Ag3Co3Sn2 (space group P4mm) | SevenNet-0 (machine-learned potential) | lowest zone-center optical phonon frequency (negative if imaginary): 26.24 cm⁻¹
HfSi<sub>4</sub>Ge<sub>5</sub> (space group No. 119) | r²SCAN | lowest zone-center optical phonon frequency (negative if imaginary): 13.25 cm⁻¹
wurtzite CdTe, (0001) in-plane biaxial strain of +0.8% | GGA-PBEsol | lowest zone-center optical phonon frequency (negative if imaginary): 27.89 cm⁻¹
Sn2SSe (space group R-3m), on the lattice of Pb2SSe | r²SCAN+rVV10 | lowest zone-center optical phonon frequency (negative if imaginary): -90.57 cm⁻¹
InLi<sub>2</sub>La (space group No. 225), at p = 1 GPa | GGA-PBE | lowest zone-center optical phonon frequency (negative if imaginary): 92.63 cm⁻¹
ordered AlP<sub>0.25</sub>Sb<sub>0.75</sub> (space group No. 25) | GGA-PBEsol | lowest zone-center optical phonon frequency (negative if imaginary): 56.20 cm⁻¹
In<sub>6</sub>Se (space group No. 166) | MACE-MPA-0 (machine-learned potential) | lowest zone-center optical phonon frequency (negative if imaginary): 12.27 cm⁻¹
rutile TiO2 (space group P42/mnm), at 6 GPa | GGA-PBE | lowest zone-center optical phonon frequency (negative if imaginary): 82.43 cm⁻¹ | ⟨ε<sub>∞</sub>⟩: 7.898 | zero-frequency electronic refractive index (directional average): 2.810 [experiment: TiO2 (rutile, P42/mnm) at ambient pressure: electronic permittivity = 7.37 (weighted mean over directions), refractive index = 2.616 (at 589 nm, lower of two principal indices)]
Sn<sub>4</sub>Cu<sub>3</sub>Pt (space group No. 10) | PET-OMat-S (machine-learned potential) | lowest zone-center optical phonon frequency (negative if imaginary): 42.61 cm⁻¹
Cs<sub>2</sub>FI (space group No. 166), at p = 3 GPa | GGA-PBE | lowest zone-center optical phonon frequency (negative if imaginary): 56.40 cm⁻¹ | ⟨ε<sub>∞</sub>⟩: 3.006
ordered Ba<sub>0.5</sub>Sr<sub>0.5</sub>TiO<sub>3</sub> (space group No. 99), uniaxial [100] strain of +2.4% | r²SCAN+D3(BJ) | lowest zone-center optical phonon frequency (negative if imaginary): -221.6 cm⁻¹
MoZrN<sub>2</sub> (space group No. 187) | PET-OMAD-S (machine-learned potential) | lowest zone-center optical phonon frequency (negative if imaginary): 144.3 cm⁻¹
BaTe<sub>2</sub> (space group No. 140), (001) in-plane biaxial strain of +2% | r²SCAN | lowest zone-center optical phonon frequency (negative if imaginary): 27.04 cm⁻¹
CsCl-type AlSc, (001) in-plane biaxial strain of -1.2% | GGA-PBEsol (remark: doubtful: differences from other cells or methods may come from unequal k-meshes, smearings or other settings) | lowest zone-center optical phonon frequency (negative if imaginary): 291.8 cm⁻¹
Ni<sub>2</sub>LuB<sub>2</sub>Ge (space group No. 139) | MACE-MPA-0 (machine-learned potential) (remark: doubtful: it relaxed to a cell whose proportions differ from the given one's by over 8%) | lowest zone-center optical phonon frequency (negative if imaginary): -86.79 cm⁻¹
ordered Sn<sub>0.5</sub>GeSi<sub>1.5</sub>N<sub>4</sub> (space group No. 6) | MACE-MPA-0 (machine-learned potential) | lowest zone-center optical phonon frequency (negative if imaginary): 88.52 cm⁻¹
PbFe<sub>3</sub> (space group No. 225) | GGA-PBEsol | lowest zone-center optical phonon frequency (negative if imaginary): 151.0 cm⁻¹
wurtzite CdSe, +2% uniaxial deformation along [0001], cell otherwise fixed | GGA-PBEsol | lowest zone-center optical phonon frequency (negative if imaginary): 35.57 cm⁻¹
ordered W<sub>0.5</sub>Mo<sub>0.5</sub> (space group No. 65), (100) in-plane biaxial strain of -2% | GGA-PBE | lowest zone-center optical phonon frequency (negative if imaginary): 142.1 cm⁻¹
MoNb (space group No. 65) | GGA-PBEsol | lowest zone-center optical phonon frequency (negative if imaginary): 195.1 cm⁻¹
Bi<sub>2</sub>PdPtSc<sub>2</sub> (space group No. 160) | GGA-PBE | lowest zone-center optical phonon frequency (negative if imaginary): 59.84 cm⁻¹
sulvanite Cu3NbS4 (space group P-43m), +2% uniaxial strain along [001] | r²SCAN | lowest zone-center optical phonon frequency (negative if imaginary): 73.31 cm⁻¹
ZrS2, sheet, +1.5% uniaxial strain along a shortest lattice vector, other dimensions held | GFN1-xTB (tight binding) | lowest zone-center optical phonon frequency (negative if imaginary): 154.1 cm⁻¹
ordered ZnSe<sub>0.5</sub>S<sub>0.5</sub> (space group No. 115), (001) in-plane biaxial strain of +2% | GGA-PBE | lowest zone-center optical phonon frequency (negative if imaginary): 71.87 cm⁻¹